| crystal | space group | theory | result |
|---|---|---|---|
| LaY2P3 | Immm | r²SCAN | plasma frequency 1.07 eV; rms Fermi velocity 4.31 ×10⁵ m/s; resistivity times mean free path 194 ×10⁻¹⁶ Ω m²; lowest plasma frequency 1.05 eV; highest plasma frequency 1.08 eV; resistivity times mean free path along best axis 191 ×10⁻¹⁶ Ω m² |
| Sr2Zn2Si3 | Cmcm | r²SCAN | plasma frequency 2.35 eV; rms Fermi velocity 4.48 ×10⁵ m/s; resistivity times mean free path 46.3 ×10⁻¹⁶ Ω m²; lowest plasma frequency 1.35 eV; highest plasma frequency 3.36 eV; resistivity times mean free path along best axis 25.9 ×10⁻¹⁶ Ω m² |
| Sr3Au2In7 | R-3m | r²SCAN | plasma frequency 4.90 eV; rms Fermi velocity 7.48 ×10⁵ m/s; resistivity times mean free path 16.5 ×10⁻¹⁶ Ω m²; lowest plasma frequency 4.14 eV; highest plasma frequency 5.23 eV; resistivity times mean free path along best axis 14.6 ×10⁻¹⁶ Ω m² |
| SrCuZn2 | R-3m | r²SCAN | plasma frequency 5.90 eV; rms Fermi velocity 7.62 ×10⁵ m/s; resistivity times mean free path 12.1 ×10⁻¹⁶ Ω m²; lowest plasma frequency 3.12 eV; highest plasma frequency 6.88 eV; resistivity times mean free path along best axis 9.22 ×10⁻¹⁶ Ω m² |
| HoRh2Si2 | I4/mmm | r²SCAN | plasma frequency 4.40 eV; rms Fermi velocity 5.33 ×10⁵ m/s; resistivity times mean free path 15.2 ×10⁻¹⁶ Ω m²; lowest plasma frequency 3.82 eV; highest plasma frequency 5.38 eV; resistivity times mean free path along best axis 10.8 ×10⁻¹⁶ Ω m² |
| ErNi4P2 | P42/mnm | r²SCAN | plasma frequency 2.71 eV; rms Fermi velocity 2.26 ×10⁵ m/s; resistivity times mean free path 16.9 ×10⁻¹⁶ Ω m²; lowest plasma frequency 2.48 eV; highest plasma frequency 3.12 eV; resistivity times mean free path along best axis 13.1 ×10⁻¹⁶ Ω m² |
| Ti2VGa2 | P4/mbm | r²SCAN | plasma frequency 1.93 eV; rms Fermi velocity 2.27 ×10⁵ m/s; resistivity times mean free path 32.8 ×10⁻¹⁶ Ω m²; lowest plasma frequency 1.60 eV; highest plasma frequency 2.07 eV; resistivity times mean free path along best axis 28.7 ×10⁻¹⁶ Ω m² |
| LaAu4Al8Si | I4/mmm | r²SCAN | plasma frequency 4.20 eV; rms Fermi velocity 7.37 ×10⁵ m/s; resistivity times mean free path 22.3 ×10⁻¹⁶ Ω m²; lowest plasma frequency 3.19 eV; highest plasma frequency 4.62 eV; resistivity times mean free path along best axis 18.6 ×10⁻¹⁶ Ω m² |
| Cu2Ag3 | C2/m | r²SCAN | plasma frequency 8.09 eV; rms Fermi velocity 11.6 ×10⁵ m/s; resistivity times mean free path 9.08 ×10⁻¹⁶ Ω m²; lowest plasma frequency 7.81 eV; highest plasma frequency 8.38 eV; resistivity times mean free path along best axis 8.59 ×10⁻¹⁶ Ω m² |
| V2IrPd | Pmmn | r²SCAN | plasma frequency 2.84 eV; rms Fermi velocity 2.57 ×10⁵ m/s; resistivity times mean free path 17.4 ×10⁻¹⁶ Ω m²; lowest plasma frequency 2.53 eV; highest plasma frequency 3.25 eV; resistivity times mean free path along best axis 13.8 ×10⁻¹⁶ Ω m² |
| La2Pt6GaSi | Pmmn | r²SCAN | plasma frequency 3.51 eV; rms Fermi velocity 4.48 ×10⁵ m/s; resistivity times mean free path 19.5 ×10⁻¹⁶ Ω m²; lowest plasma frequency 3.16 eV; highest plasma frequency 3.68 eV; resistivity times mean free path along best axis 17.8 ×10⁻¹⁶ Ω m² |
| V3Ni4Si4 | Immm | r²SCAN | plasma frequency 1.57 eV; rms Fermi velocity 1.74 ×10⁵ m/s; resistivity times mean free path 36.1 ×10⁻¹⁶ Ω m²; lowest plasma frequency 1.07 eV; highest plasma frequency 1.95 eV; resistivity times mean free path along best axis 23.1 ×10⁻¹⁶ Ω m² |
| YAgAuZn | F-43m | r²SCAN | plasma frequency 5.96 eV; rms Fermi velocity 7.04 ×10⁵ m/s; resistivity times mean free path 10.4 ×10⁻¹⁶ Ω m² |
| La2Pt3AlGe4 | P-4m2 | r²SCAN | plasma frequency 4.49 eV; rms Fermi velocity 6.73 ×10⁵ m/s; resistivity times mean free path 17.6 ×10⁻¹⁶ Ω m²; lowest plasma frequency 3.04 eV; highest plasma frequency 5.06 eV; resistivity times mean free path along best axis 14.3 ×10⁻¹⁶ Ω m² |
| Hf2Bi | C2/m | r²SCAN | plasma frequency 2.73 eV; rms Fermi velocity 4.14 ×10⁵ m/s; resistivity times mean free path 29.3 ×10⁻¹⁶ Ω m²; lowest plasma frequency 2.26 eV; highest plasma frequency 3.05 eV; resistivity times mean free path along best axis 24.1 ×10⁻¹⁶ Ω m² |
| Y6Cu5Al | Cmmm | r²SCAN | plasma frequency 3.29 eV; rms Fermi velocity 4.01 ×10⁵ m/s; resistivity times mean free path 19.1 ×10⁻¹⁶ Ω m²; lowest plasma frequency 3.15 eV; highest plasma frequency 3.37 eV; resistivity times mean free path along best axis 18.4 ×10⁻¹⁶ Ω m² |